Calculated properties

Within r2SCAN on r2SCAN+rVV10 geometries, a free-standing TiO₂(101) thin film (rutile, P42/mnm, 3 cation layers) (no adsorbates) (remark: not checked against measurements; these methods wrongly put other TiO2 phases below rutile) is found to have an energy relative to bulk rutile (P42/mnm) of 719.1 meV per cation. A Zn atom (neighbours O at 1.92, 1.96, 2.11 and 2.20 Å; nearest metal Ga at 2.78 Å; 2.53 Å from the defect) at interstitial H (charge +1; as a hydroxyl; nearest metals Zn at 2.4 Å, Zn at 2.5 Å, Zn at 2.5 Å, In at 2.7 Å and Ga at 2.9 Å) in amorphous InGaZnO₄ (a-InGaZnO₄) was studied in r²SCAN (remark: not checked against measurements; a learned potential made the glass; without the cell's charged background, about 0.2 eV higher per unit of positive charge; with the core hole its sign may differ), where its initial-state chemical shift of the Zn 1s binding energy from its mean in the defect-free film equals 0.31 eV and its initial-state zinc 1s core-electron binding energy minus that of the same atom without the defect equals 0.36 eV. A surface Si atom (bonded to 4 Ni and Si, and to C of the adsorbate; 0.1 Å below the adsorbate-free surface's top heavy atom) beside intact adsorbed W(CO)6 on bare NiSi(010), in the setting Pnma, whose b is the shortest axis (coverage 0.89 per nm²) was studied in r2SCAN+rVV10 (remark: the thin slab distorts; the surface is metastable, as it has a lower form; a bond of the surface opens), where its shortest Si–Ni bond equals 2.28 Å, its maximum Si–Ni bond length equals 2.38 Å, its interatomic distance between bonded Si atoms equals 2.51 Å and its Si–C bond length to the adsorbate equals 1.85 Å. A Si atom (in SiH2; bonded to 2 H, and to N and 2 Ta of the surface) of reacted trisilylamine (split into SiH2 (on N and Ta), 3 × H (on Ta) and H4NSi2 (on N and Ta)) on clean, distorted cubic TaN(100) surface (coverage 0.65 × 10¹⁴ cm⁻²) was studied in r2SCAN ΔSCF on r2SCAN+rVV10 geometries (remark: its lab check passed, but had no case like this; the thin slab distorts; the surface is metastable, as it has a lower form; the slab is probably too thin, so it may be 0.4 eV off; other products may be lower), where its Si 2p3/2 binding energy (referenced to the Fermi level, calibrated to one measured line) equals 100.32 eV. RuCp2 adsorbed on Al-terminated RuAl(100) precovered with 22.3 Ru per nm² (simulation cell of 1.61 nm² in the surface plane) was studied in rev-vdW-DF2 (remark: it may split as it lands; the search may have missed a lower arrangement of the layer), where its net Bader charge of the adsorbate equals -0.87 e, its adsorption-induced work function change equals -0.85 eV and its upper end of the adsorbate's harmonic vibrational spectrum equals 3080 1/cm. Within HISS, a vacant O site with 2 additional Cl near the a-SiO₂/a-InGaZnO₄ interface (model #2) (0.5 Å deep in a-InGaZnO₄, measured from interface 1) (remark: one site in one model; includes a wider rearrangement of the stack; not checked against measurements) is found to have an E_bind(2 Cl) referenced to free atoms, positive for binding, q = 0 for both initial and final states of 6.72 eV and a −ΔE for the capture of 2 free Cl atoms, E_F at the CBM of a-InGaZnO₄ of 6.72 eV. Within harmonic transition-state theory on r2SCAN+rVV10//rev-vdW-DF2, the reaction Ir(MeCp)(chd)* + O* → Ir(cyclo[CH2CHCHCHCHCH])(MeCp)* + OH* on Ir(111) precovered with 5.0 O per nm² (1.61 nm² cell, chd: 1,3-cyclohexadiene) (remark: the same calculation in rev-vdW-DF2 missed its lab check on clean surfaces' barriers; may be too fast, as any rise to the separated fragments isn't counted) is found to have a common logarithm of the rate constant of the forward reaction in s⁻¹ per site, at 200 °C and unit coverages of 0.5, a common logarithm of the rate constant of the forward reaction in s⁻¹ per site, at 300 °C and unit coverages of 2.8 and a common logarithm of the rate constant of the forward reaction in s⁻¹ per site, at 400 °C and unit coverages of 4.4. Within r2SCAN+rVV10, the reaction SiH4(g) → SiH3* + H* (dissociative adsorption) at two bonded surface atoms (bare Si and bare Si) on otherwise H-terminated Si(110) (1.25 nm² slab cell) (remark: this method missed its lab check on barriers) is found to have an activation barrier relative to the adsorbed state of 0.33 eV, a relative energy of the transition state (zero = separated reactants) of -0.03 eV, a reverse activation barrier E_a(rev) of 2.33 eV and an energetic span of the reaction path (largest rise from any state to a later one) of 0.33 eV. gaseous BCpCl2 was studied in PBE0-D3(BJ), where its permanent dipole moment equals 1.40 D, its orbital energy of the HOMO equals -6.75 eV, its theoretical HOMO-LUMO separation equals 5.21 eV, its zero-point energy (ZPE) equals 236.7 kJ/mol, its standard molar entropy at 298 K equals 372 J/(mol K) and its harmonic wavenumber of the strongest infrared band equals 768 1/cm. Within LDA on r2SCAN+rVV10 geometries, a slab model of the orthorhombic Pca21 HfO₂ (011) surface (free-standing, 8 cation layers) (spontaneous polarization along c, positive termination gains 1 Cl⁻ and negative termination gains 1 H⁺, both per 37 Å²) (remark: not checked against measurements; sensitive to the arrangement of H) is found to have a vacuum-level shift on going from the negatively to the positively polarised face of 2.47 eV. orthorhombic RhSi (rhodium silicide) (Pnma) (0.2 at% Rh above stoichiometry) was studied in r2SCAN + transition-state theory with r2SCAN vibrations (remark: this method missed its lab check on diffusion in compounds; a lower path may exist), where its E_a of the net-transport (non-tracer) diffusivity of Si along a at 300 °C equals 1.51 eV, its log10 of the mass-transport (non-tracer) diffusion coefficient of Si along the a axis in cm²/s at 100 °C equals -26.0, its log10 of the mass-transport (non-tracer) diffusion coefficient of Si along the a axis in cm²/s at 300 °C equals -18.9, its log10 of the mass-transport (non-tracer) diffusion coefficient of Si along the a axis in cm²/s at 400 °C equals -16.9, its a-axis diffusion prefactor D_0 for net transport of silicon, not tracer equals 2e-06 cm²/s and its activation volume of the non-tracer, net-transport diffusivity of Si in the [100] direction equals 0.63 atomic volumes. One CH4 molecule in amorphous SiBCN with 8% H (modelled as Si28B24N54C8H10) (at one cell's bottleneck, in a ring of 5 Si, 3 B, 2 C and 6 N atoms, centred 1.58 Å from the nearest atom of the undisturbed glass, closest contact H to B 1.81 Å) was studied in rev-vdW-DF2 on r2SCAN+rVV10 geometries (remark: not checked against measurements; the glass is a bond-switching model; for the intact gas, which may also react with the glass), where its permeation barrier (highest point on the lowest-barrier path through the glass, relative to the free gas) equals 1.72 eV and its energy barrier for diffusion along the easiest path through the glass (highest point minus lowest-energy site) equals 2.12 eV. Within rev-vdW-DF2//r2SCAN+rVV10, the reaction [C5HF6O2]* + HfCp(NMe2)3 → NMe2* + [C5HF6O2]Hf(C5H5)(NMe2)2 (HfCp(NMe2)3 = (cyclopentadienyl)tris(dimethylamido)hafnium) at a full inhibitor layer of hexafluoroacetylacetone (enol) (bound by Hhfac + NH2* → C5HO2F6* + NH3; 1.7 per nm²) on NH₂/NH-terminated amorphous Si₃N₄ (4.3 NH₂/nm², 4.3 NH/nm²) (lateral cell area: 1.16 nm²) (remark: not checked against measurements; its edge-sharing tetrahedra may be unusually reactive; one patch of a glass that a learned potential made; the slab has a lower form) is found to have an adsorbed-product state energy with respect to the isolated reactants of -0.74 eV and an energy of the separated products relative to the separated reactants of -0.71 eV. the exchange reaction WF₆(g) + Al(C₂H₅)₃(g) → W(C₂H₅)F₅(g) + Al(C₂H₅)₂F(g) was studied in PBE0-D3(BJ)//ωB97X-D3(BJ) (remark: not checked against measurements), where its heat of reaction ΔH at 298 K equals -45.6 kJ/mol. The reaction O-SiMe2(NMe2)* + NH2 → O-SiMe2(NMeCH2)* + NH3 (hydrogen abstraction by a radical; following O-H* + SiMe2(NMe2)2 → O-SiMe2(NMe2)* + HNMe2; the grafted Si is bonded to one O of the surface) on α-cristobalite SiO₂(101) with 4.9 Q3 silanols (single Si-OH) per nm² (1.63 nm² slab cell) was studied in HSE06-D3(BJ)//r2SCAN+rVV10 (remark: not checked against measurements), where its adsorption energy prior to reaction, negative for binding equals -0.10 eV, its overall reaction energy, from separated reactants to separated products equals -0.62 eV, its E(adsorbed products) − E(separated reactants), before desorption equals -0.79 eV and its ΔE_des of the gaseous product equals 0.17 eV. Within r2SCAN+rVV10, the short-circuited Ru(0001)/Pca2_1-Hf₀.₅Zr₀.₅O₂(111)/Ru(0001) heterostructure (6 cation planes thick, ordered alloy, hcp Ru strained to fit the film, abrupt single-domain model, polarization counted from cubic fluorite, polarized from bottom to top, with one O vacancy in the outermost layer at the top interface, one per 45 Å², neutral cell) (remark: not checked against measurements) is found to have a nearest Zr-to-vacancy distance (relaxed) of 2.13 Å, a nearest Ru-to-vacancy distance (relaxed) of 1.95 Å, a nearest O-to-vacancy distance (relaxed) of 2.17 Å and a nearest Hf-to-vacancy distance (relaxed) of 1.99 Å. An isolated 1.3 nm thick (110) slab of cubic Al₃Sc (scandium trialuminide) (Pm3̄m) (9-layer slab, Al-terminated on both sides) was studied in RPBE on rescaled r2SCAN geometries (remark: not checked against measurements), where its excess energy with respect to bulk at 0 K with metallic aluminum as the reference for surplus atoms equals 0.191 eV/atom and its excess energy normalised by nominal surface area (T = 0 K, extra atoms referred to aluminum metal) equals 1.14 J/m². HF(ads) on clean Al(111) (molecularly adsorbed at 0.91 per nm²) was studied in r2SCAN+rVV10, where its work function change upon adsorption equals 0.57 eV. Within PBE0-D3(BJ)//ωB97X-D3(BJ), the post-reaction complex of the silylation RuCl₂(CO)₃ + Si₂H₆ → Ru(SiH₃)Cl(CO)₃ + SiH₃Cl in the gas phase (spin multiplicity 1) (remark: not checked against measurements) is found to have a ΔH_298 with respect to the isolated reactants of -151.8 kJ/mol. Within rev-vdW-DF2, cyclo[CH(SiCl₃)CHCHCHCH](ads) → C5H5(ads) + SiCl₃(ads) over Si-terminated NiSi₂ (111) (remark: not checked against measurements) is found to have a reaction energy at infinite separation of the adsorbed species of -0.08 eV. Within rev-vdW-DF2, splitting of chemisorbed CH₂NH into adsorbed CHNH and a hydrogen adatom on Si-terminated NbSi₂(101̄2) is found to have a C-H bond length in the transition state (breaking bond) of 1.71 Å, a magnitude of the TS imaginary frequency with the slab atoms held fixed of 946 1/cm, a net charge on the adsorbate at the saddle point (Bader partitioning) of -1.71 e and a ZPE correction to the forward barrier of -0.16 eV. the surface reaction Ti(HI)(NH)I_ads → Ti(NH)I_ads + HI_ads at the N/Ti-terminated (100) surface of TiN was studied in r2SCAN+rVV10//rev-vdW-DF2 (remark: the same calculation in rev-vdW-DF2 missed its lab check; the top lies below the separated reactants or products), where its activation barrier relative to the adsorbed reactant equals 0.20 eV. the gas-phase reaction SiMe3(iPr-amd) → SiMe3 + iPr-amd (iPr-amd: N,N'-diisopropylacetamidinato) was studied in ωB97M-V//PBE0-D3(BJ) (remark: not checked against measurements), where its BDE at 298 K equals 394.6 kJ/mol, its reaction Gibbs free energy at 298 K and 1 bar equals 331 kJ/mol, its reaction Gibbs free energy at 500 K and 1 bar equals 287 kJ/mol and its reaction Gibbs free energy at 700 K and 1 bar equals 244 kJ/mol. Within r²SCAN, an O atom (bonded to 4 In; 3.29 Å from the defect) at an O vacancy holding one H (charge +1; as H on metal; the missing O was bonded to 2 In and 1 Zn; nearest metals In at 1.9 Å, In at 2.2 Å, Zn at 3.0 Å, Ga at 3.2 Å and In at 3.7 Å) in amorphous indium gallium zinc oxide with an atomic ratio of In:Ga:Zn = 3:1:1 (remark: such values missed their lab check; a learned potential made the glass; includes a lasting rearrangement of the glass) is found to have a C_Q(¹⁷O) of 1.76 MHz and an electric field gradient asymmetry parameter of 0.11. Within r²SCAN, an In atom (bonded to 6 O; 2.32 Å from the defect) at an O vacancy (charge +2; the missing O was bonded to 1 In and 3 Ga; nearest metals Ga at 2.2 Å, In at 2.3 Å, Ga at 2.5 Å, Ga at 2.6 Å and Ga at 3.0 Å) in amorphous indium gallium zinc oxide with an atomic ratio of In:Ga:Zn = 1:3:2 (remark: not checked against measurements; a learned potential made the glass; without the cell's charged background, about 0.2 eV higher per unit of positive charge; with the core hole its sign may differ) is found to have an initial-state chemical shift of the In 1s binding energy from its mean in the defect-free film of -0.06 eV and an initial-state indium 1s core-electron binding energy minus that of the same atom without the defect of -0.20 eV. ZnEt2 adsorbed on diamond(100)-(2×1), with one H on each dimer atom (molecularly adsorbed at 0.99 per nm²) was studied in ωB97M-V//r2SCAN+rVV10 (remark: not checked against measurements), where its E_ads (negative for stable adsorption) equals -0.60 eV. Within r²SCAN, an O atom (bonded to 1 In, 1 Ga and 1 Zn; 2.92 Å from the defect) at an O vacancy holding one H (charge -1; as H on metal; the missing O was bonded to 1 Ga and 3 Zn; nearest metals Zn at 1.7 Å, Zn at 1.8 Å, Zn at 2.3 Å, Ga at 2.8 Å and In at 3.5 Å) in amorphous indium gallium zinc oxide with an atomic ratio of In:Ga:Zn = 1:2:1 (remark: such values missed their lab check; a learned potential made the glass; metals trap two of the electrons, and in HSE06 such forms are almost never as stable as charge +1) is found to have a C_Q(¹⁷O) of 5.41 MHz and an electric field gradient asymmetry parameter of 0.17. a single Co adatom on Rh(100) was studied in transition-state theory on r2SCAN+rVV10 (remark: this method missed its lab check on barriers; the program warned about an electronic state; the prefactor is assumed, and may be tenfold off), where its atomic exchange rate per path, adatom with surface atom, at 25 °C equals 5.6e-10 s⁻¹, its atomic exchange rate per path, adatom with surface atom, at 100 °C equals 1.4e-05 s⁻¹, its atomic exchange rate per path, adatom with surface atom, at 250 °C equals 1.4 s⁻¹ and its atomic exchange rate per path, adatom with surface atom, at 400 °C equals 810 s⁻¹. An O atom (bonded to 3 Ga; 3.63 Å from the defect) at an O vacancy (charge 0; the missing O was bonded to 3 Ga; nearest metals Ga at 1.5 Å, Ga at 1.9 Å, Ga at 2.5 Å, Ga at 3.1 Å and Ga at 3.5 Å) in a-Ga-Zn-O (cation ratio Ga:Zn = 5:1) was studied in HSE06 on r2SCAN geometries (remark: such values missed their lab check; a learned potential made the glass), where its C_Q(¹⁷O) equals 5.34 MHz. Within r2SCAN+rVV10, polar orthorhombic (Pca21) ZrO₂ with Sn on 3.12% of the cation sites (no applied stress, one quasirandom Zr₃₁SnO₆₄ supercell, single-domain homogeneous reversal by way of the T phase (P4_2/nmc)) is found to have a mean anion displacement relative to the cations of 0.568 Å and a path-averaged Z* per anion of -1.96 e. Within r2SCAN-D4//ωB97X-D3(BJ), dissociative electron attachment to gas-phase CF₂ClI yielding CF₂I⁻ + Cl (remark: not checked against measurements) is found to have a thermodynamic threshold energy at 0 K of 0.93 eV. Isopropoxodimethylaluminium adsorbed on a full inhibitor layer of bis(dimethylamino)dimethylsilane (bound by SiMe2(NMe2)2 + H* → SiC4H12N* + C2H7N; 1.8 per nm²), less one molecule per cell, on a-Al₂O₃ (7.2 OH/nm²) (surface cell area 1.11 nm², p = 10 Pa) was studied in transition-state theory on r2SCAN+rVV10 (remark: not checked against measurements; one patch of a glass that a learned potential made; the slab has a lower form; with estimated vibrations), where its log10 of the equilibrium fractional coverage by the intact molecule at 250 °C, ignoring reactions equals 0.0.